Calculated properties

scalar-relativistic MP2 run on pair of neutral Sn and Hg atoms in vacuum, lowest electronic state found, relative to the separate atoms (remark: not checked against measurements) finished: interatomic potential at 2.6 Å = -0.414 eV